Formula	Space group	Functional	Density [g/cm³]	Energy above competing phases [meV/atom]	Cohesive energy [eV/atom]
Cs2CuNbSe4	Fddd	r2SCAN+rVV10	4.65	-16	4.06